Simulation summary

rev-vdW-DF2 run on C2H6 adsorbate on Rh(100) finished: longest C-H bond length in the adsorbate = 1.12 Å, adsorbate C–C bond length = 1.52 Å